| crystal | symmetry | functional | calculated energy gap [eV] |
|---|---|---|---|
| ordered Rb0.25K0.5Li0.25Cl | Cmcm, no. 63 | HSE06 | 6.36 |